zinc-blende GeSi (F-43m, cubic), Be_Si, ordered model, charge -2 by r2SCAN => on-site IFC of Be (isotropic) 8.8 eV/Å²
cubic C (Fd-3m, cubic), Be_C, charge -2 by r2SCAN => on-site IFC of Be (isotropic) 31.7 eV/Å²
cubic BN (F-43m, cubic), Be_B, charge -1 by PBEsol => on-site IFC of Be (isotropic) 23.6 eV/Å²
3C-SiC (F-43m), Be on C's site, neutral, 2 unpaired electrons by r2SCAN => on-site force constant of Be along the softest direction 11.4 eV/Å², intermediate principal value of the onsite force-constant tensor Φii of the beryllium atom 12.2 eV/Å², largest eigenvalue of the on-site force-constant matrix of Be 19.8 eV/Å²
MgO (Fm-3m), Be on Mg's site, neutral, Be relaxed off the site by HSE06 => on-site force constant of Be along the softest direction 7.9 eV/Å², intermediate principal value of the onsite force-constant tensor Φii of the beryllium atom 12.7 eV/Å², largest eigenvalue of the on-site force-constant matrix of Be 12.7 eV/Å²